First-principles data

Calculations on Sr2CuNiCoFeN4 (Immm) with the learned potential PET-OMATPES, at its own relaxed structure and not DFT's yield a mean atomic volume of the MLFF-optimized structure of 13.81 Å3/atom, a MLIP formation energy (MLIP-relaxed structures) of -0.219 eV atom⁻¹ and a ΔE_MLIP vs. competing phases (all phases MLIP-relaxed) of 198 meV/atom.